Simulation summary

Mg3Pt4Sb4 (space group P-43m) by r2SCAN, for the best-conducting or the mean polarisation -> energy of the lowest plasmon for the best-conducting or the mean polarisation 2.54 eV
rhombohedral Cu3S8 (space group R-3) by r2SCAN, for the best-conducting or the mean polarisation -> energy of the lowest plasmon for the best-conducting or the mean polarisation 2.07 eV